DFT results

| crystal | symmetry | theory | result |
|---|---|---|---|
| TlScSn2Cl8 | P-1, No. 2 | r2SCAN+rVV10 | Vzz(Sn) -14.3 ×10²¹ V/m²; EFG asymmetry parameter η at the Sn site 0.41 |
| La2Au3Zn4Ga | P-4m2, No. 115 | r²SCAN | Vzz(La) 5.77 ×10²¹ V/m²; EFG asymmetry parameter η at the La site 0.12; magnitude of e²qQ/h at the La site 28.7 MHz; highest nuclear quadrupole resonance frequency of lanthanum 6.15 MHz; Vzz(Ga) -7.48 ×10²¹ V/m²; EFG asymmetry parameter η at the Ga site 0.00 |
| Sr2Rh2Cu3 | C2/m, No. 12 | r²SCAN | Vzz(Sr) -10.3 ×10²¹ V/m²; EFG asymmetry parameter η at the Sr site 0.51; magnitude of e²qQ/h at the Sr site 76.0 MHz; highest nuclear quadrupole resonance frequency of strontium 12.4 MHz; Vzz(Rh) 8.14 ×10²¹ V/m²; EFG asymmetry parameter η at the Rh site 0.28 |
| Co2Ga2Sn | P-3m1, No. 164 | r²SCAN | Vzz(Co) -1.47 ×10²¹ V/m²; EFG asymmetry parameter η at the Co site 0.52; magnitude of e²qQ/h at the Co site 15.0 MHz; highest nuclear quadrupole resonance frequency of cobalt 3.12 MHz; Vzz(Ga) -9.26 ×10²¹ V/m²; EFG asymmetry parameter η at the Ga site 0.02 |
| C12H22Se2Si2 | P-1, No. 2 | r2SCAN+rVV10 | Vzz(Si) 6.56 ×10²¹ V/m²; EFG asymmetry parameter η at the Si site 0.03; Vzz(Se) -46.5 ×10²¹ V/m²; EFG asymmetry parameter η at the Se site 0.86 |
| SrHfV2O8 | C2/m, No. 12 | r²SCAN | Vzz(Sr) -6.84 ×10²¹ V/m²; EFG asymmetry parameter η at the Sr site 0.88; magnitude of e²qQ/h at the Sr site 50.4 MHz; highest nuclear quadrupole resonance frequency of strontium 7.86 MHz; Vzz(Hf) -9.76 ×10²¹ V/m²; EFG asymmetry parameter η at the Hf site 0.99 |
| BaCoSiO4 | P63 | r2SCAN+U | Vzz(Co) 3.36 ×10²¹ V/m²; EFG asymmetry parameter η at the Co site 0.47; magnitude of e²qQ/h at the Co site 34.1 MHz; highest nuclear quadrupole resonance frequency of cobalt 7.14 MHz; Vzz(Si) 0.68 ×10²¹ V/m²; EFG asymmetry parameter η at the Si site 0.78 |
| Fe4CoSiB2 | I4/mcm, No. 140 | r²SCAN | Vzz(Fe) -2.25 ×10²¹ V/m²; EFG asymmetry parameter η at the Fe site 0.39; Vzz(Co) 4.59 ×10²¹ V/m²; EFG asymmetry parameter η at the Co site 0.00; magnitude of e²qQ/h at the Co site 46.6 MHz; highest nuclear quadrupole resonance frequency of cobalt 9.98 MHz |
| SrRh6Si3As | P-6m2, No. 187 | r²SCAN | Vzz(As) 3.13 ×10²¹ V/m²; EFG asymmetry parameter η at the As site 0.00; magnitude of e²qQ/h at the As site 23.6 MHz; highest nuclear quadrupole resonance frequency of arsenic 11.8 MHz |
| SrCa3Hf4O12 | Pm | r²SCAN | Vzz(Sr) -4.46 ×10²¹ V/m²; EFG asymmetry parameter η at the Sr site 0.38; magnitude of e²qQ/h at the Sr site 32.9 MHz; highest nuclear quadrupole resonance frequency of strontium 5.41 MHz |
| Cs2KSb2Cl9 | P-3m1, No. 164 | r2SCAN+rVV10 | Vzz(Cs) 0.74 ×10²¹ V/m²; EFG asymmetry parameter η at the Cs site 0.00; magnitude of e²qQ/h at the Cs site 0.061 MHz; highest nuclear quadrupole resonance frequency of cesium 0.013 MHz; Vzz(K) 0.017 ×10²¹ V/m²; EFG asymmetry parameter η at the K site 0.00 |
| Mg6PdCu | I4/mmm | r²SCAN | Vzz(Pd) 0.80 ×10²¹ V/m²; EFG asymmetry parameter η at the Pd site 0.00; magnitude of e²qQ/h at the Pd site 12.8 MHz; highest nuclear quadrupole resonance frequency of palladium 3.84 MHz; Vzz(Cu) 1.29 ×10²¹ V/m²; EFG asymmetry parameter η at the Cu site 0.00 |
| YCuAuGe2 | I-4m2, No. 119 | r²SCAN | Vzz(Ge) 4.49 ×10²¹ V/m²; EFG asymmetry parameter η at the Ge site 0.76; magnitude of e²qQ/h at the Ge site 21.3 MHz; highest nuclear quadrupole resonance frequency of germanium 3.38 MHz |
| Y2Cu2Ga | Immm, No. 71 | r²SCAN | Vzz(Y) 2.21 ×10²¹ V/m²; EFG asymmetry parameter η at the Y site 0.54; Vzz(Cu) 4.48 ×10²¹ V/m²; EFG asymmetry parameter η at the Cu site 0.17; magnitude of e²qQ/h at the Cu site 23.8 MHz; highest nuclear quadrupole resonance frequency of copper 12.0 MHz |
| CsCo2InCl8 | R-3, No. 148 | r2SCAN+U+rVV10 | Vzz(Cs) 5.44 ×10²¹ V/m²; EFG asymmetry parameter η at the Cs site 0.00; magnitude of e²qQ/h at the Cs site 0.451 MHz; highest nuclear quadrupole resonance frequency of cesium 0.097 MHz; Vzz(Co) 0.91 ×10²¹ V/m²; EFG asymmetry parameter η at the Co site 0.00 |
| Sr3GaGe3 | C2/m, No. 12 | r²SCAN | Vzz(Ga) 1.51 ×10²¹ V/m²; EFG asymmetry parameter η at the Ga site 0.99; magnitude of e²qQ/h at the Ga site 6.24 MHz; highest nuclear quadrupole resonance frequency of gallium 3.59 MHz |
| CeAg2CuCl8 | P-1, No. 2 | r2SCAN+U+rVV10 | Vzz(Ag) -3.07 ×10²¹ V/m²; EFG asymmetry parameter η at the Ag site 0.66; Vzz(Cu) -12.2 ×10²¹ V/m²; EFG asymmetry parameter η at the Cu site 0.26; magnitude of e²qQ/h at the Cu site 64.7 MHz; highest nuclear quadrupole resonance frequency of copper 32.7 MHz |
| La3Co2Zn9 | Immm, No. 71 | r²SCAN | Vzz(Co) 3.76 ×10²¹ V/m²; EFG asymmetry parameter η at the Co site 0.89; magnitude of e²qQ/h at the Co site 38.2 MHz; highest nuclear quadrupole resonance frequency of cobalt 7.48 MHz |
| Y7FeI12 | R-3 | r2SCAN+rVV10 | Vzz(Fe) 9.42 ×10²¹ V/m²; EFG asymmetry parameter η at the Fe site 0.06 |
| Y3BiP2 | P-3m1, No. 164 | r2SCAN+rVV10 | Vzz(Bi) -14.3 ×10²¹ V/m²; EFG asymmetry parameter η at the Bi site 0.00; magnitude of e²qQ/h at the Bi site 146 MHz; highest nuclear quadrupole resonance frequency of bismuth 24.3 MHz; Vzz(P) -0.39 ×10²¹ V/m²; EFG asymmetry parameter η at the P site 0.00 |
| Li2MgSiSe4 | Pmn21, No. 31 | r²SCAN | Vzz(Li) -0.043 ×10²¹ V/m²; EFG asymmetry parameter η at the Li site 0.90; magnitude of e²qQ/h at the Li site 0.041 MHz; highest nuclear quadrupole resonance frequency of lithium 0.023 MHz; Vzz(Mg) 0.39 ×10²¹ V/m²; EFG asymmetry parameter η at the Mg site 0.29 |
| Cs2TiI2Cl4 | I4/mmm, No. 139 | r2SCAN+rVV10 | Vzz(Cs) 3.02 ×10²¹ V/m²; EFG asymmetry parameter η at the Cs site 0.00; magnitude of e²qQ/h at the Cs site 0.250 MHz; highest nuclear quadrupole resonance frequency of cesium 0.054 MHz; Vzz(Ti) 3.53 ×10²¹ V/m²; EFG asymmetry parameter η at the Ti site 0.00 |
| CrMn2AsN | I-42m | r²SCAN | Vzz(Cr) -3.10 ×10²¹ V/m²; EFG asymmetry parameter η at the Cr site 0.25; magnitude of e²qQ/h at the Cr site 11.3 MHz; highest nuclear quadrupole resonance frequency of chromium 5.69 MHz; Vzz(Mn) -8.28 ×10²¹ V/m²; EFG asymmetry parameter η at the Mn site 0.25 |
| Cs2BeGeTe4 | Fddd, No. 70 | r2SCAN+rVV10 | Vzz(Te) 51.3 ×10²¹ V/m²; EFG asymmetry parameter η at the Te site 0.39 |
| Sr2PdPt | P4/mmm, No. 123 | r²SCAN | Vzz(Sr) -0.09 ×10²¹ V/m²; EFG asymmetry parameter η at the Sr site 0.00; magnitude of e²qQ/h at the Sr site 0.658 MHz; highest nuclear quadrupole resonance frequency of strontium 0.110 MHz; Vzz(Pd) 0.46 ×10²¹ V/m²; EFG asymmetry parameter η at the Pd site 0.00 |
| Sc5CuIn4 | P4/mmm, No. 123 | r²SCAN | Vzz(Cu) 2.83 ×10²¹ V/m²; EFG asymmetry parameter η at the Cu site 0.00; magnitude of e²qQ/h at the Cu site 15.0 MHz; highest nuclear quadrupole resonance frequency of copper 7.52 MHz |
| Mn3Co4As | I4/mmm, No. 139 | r²SCAN | Vzz(Co) 1.50 ×10²¹ V/m²; EFG asymmetry parameter η at the Co site 1; magnitude of e²qQ/h at the Co site 15.2 MHz; highest nuclear quadrupole resonance frequency of cobalt 2.91 MHz; Vzz(As) 0.81 ×10²¹ V/m²; EFG asymmetry parameter η at the As site 0.00 |
| CaPb2As2 | R-3m | r2SCAN+rVV10 | Vzz(Ca) 0.36 ×10²¹ V/m²; EFG asymmetry parameter η at the Ca site 0.00; magnitude of e²qQ/h at the Ca site 0.357 MHz; highest nuclear quadrupole resonance frequency of calcium 0.077 MHz; Vzz(Pb) -11.2 ×10²¹ V/m²; EFG asymmetry parameter η at the Pb site 0.00 |
| Ca2Pd4GeSi3 | P-4m2, No. 115 | r²SCAN | Vzz(Ca) 1.02 ×10²¹ V/m²; EFG asymmetry parameter η at the Ca site 0.17; magnitude of e²qQ/h at the Ca site 1.00 MHz; highest nuclear quadrupole resonance frequency of calcium 0.214 MHz; Vzz(Ge) -10.0 ×10²¹ V/m²; EFG asymmetry parameter η at the Ge site 0.00 |
| Pd2Cu3Zn4 | C2/m | r²SCAN | Vzz(Pd) 3.31 ×10²¹ V/m²; EFG asymmetry parameter η at the Pd site 0.47; magnitude of e²qQ/h at the Pd site 52.9 MHz; highest nuclear quadrupole resonance frequency of palladium 15.3 MHz |
| CaCuSi | P63/mmc, No. 194 | r²SCAN | Vzz(Ca) -1.12 ×10²¹ V/m²; EFG asymmetry parameter η at the Ca site 0.00; magnitude of e²qQ/h at the Ca site 1.11 MHz; highest nuclear quadrupole resonance frequency of calcium 0.237 MHz; Vzz(Cu) 3.14 ×10²¹ V/m²; EFG asymmetry parameter η at the Cu site 0.00 |
| TaNb6W5 | Immm | r²SCAN | Vzz(Ta) 2.71 ×10²¹ V/m²; EFG asymmetry parameter η at the Ta site 0.53; magnitude of e²qQ/h at the Ta site 208 MHz; highest nuclear quadrupole resonance frequency of tantalum 43.2 MHz |